Calculated properties

Crystal & Functional & Common logarithm of the specific contact resistance ρ$_{c}$ in Ω·cm² \\
\hline
B for Si in plane 4 (site 1, with 4 Si as neighbours) at a contact of amorphous Ti0.50Si0.50 on Si, sample 5 & a tunnelling model on HSE06+SOC & -9.14 \\
P for Ge in plane 5 (site 3, with 2 Ge and 2 Si as neighbours) at a contact of amorphous Ti0.50(Si,Ge)0.50 on Si0.5Ge0.5, sample 22 & a tunnelling model on HSE06+SOC & -9.48 \\